crystal; method; remark; Ti-Cl distance in the transition state (breaking bond) [Å]; magnitude of the transition state's imaginary frequency (rigid slab) [cm-1]; net Bader charge on the adsorbate in the transition state [e]; zero-point correction to the forward barrier [eV]
elementary step TiCl₃* → TiCl₂* + Cl* at the Si/Ti-terminated (0001) surface of Ti₅Si₃; rev-vdW-DF2; the program warned about an electronic state; 2.91; 97; -0.73; -0.01